DFT results

Nb₂MoGe₂ (P4/mbm, no. 127) / r2SCAN / heat of formation -0.34 eV per atom
SrRhPdP₂ (I4̄m2, no. 119) / r2SCAN / heat of formation -0.90 eV per atom
BaAsP₂ (P1̄, no. 2) / rVV10 (remark: doubtful: it includes the strain energy of another functional's geometry) / heat of formation -0.67 eV per atom
Ti₄TaN₄ (I4/m, no. 87) / PBEsol / heat of formation -1.71 eV per atom
TiCu2 (Cmcm) / r2SCAN / heat of formation -0.12 eV per atom
CaLa₂Zn (Immm, no. 71) / PBEsol / heat of formation -0.09 eV per atom
TaW2S4Se2 (Cm) / r2SCAN+D3(BJ) / heat of formation -0.95 eV per atom
Ir₄Pt₅ (I4/mmm, no. 139) / PBEsol / heat of formation 0.07 eV per atom
SrIrZn₂ (R3̄m, no. 166) / PET-OMAD-S (machine-learned potential) / heat of formation -0.27 eV per atom
Zr4V8W4C5N3 (Fmm2) / r2SCAN+SOC (remark: doubtful: it includes the strain energy of another functional's geometry) / heat of formation -0.55 eV per atom
Hf₂TiTe₆ (P3̄1m, no. 162) / LDA (remark: doubtful: it includes the strain energy of another functional's geometry) / heat of formation -0.76 eV per atom
Zr₂Nb₂CN₃ (R3m, no. 160) / PBEsol / heat of formation -1.39 eV per atom
Cd₂HgZnS₄ (I4̄2m, no. 121) / WC (remark: doubtful: it includes the strain energy of another functional's geometry) / heat of formation -0.57 eV per atom
Co₃PtCu₅ (Fmm2, no. 42) / PBEsol / heat of formation 0.07 eV per atom
Mg4RhAu2Ag (R-3m) / optPBE-vdW (remark: doubtful: it includes the strain energy of another functional's geometry) / heat of formation -0.52 eV per atom
Au₂In₂SnBi (R3m, no. 160) / r2SCAN / heat of formation -0.14 eV per atom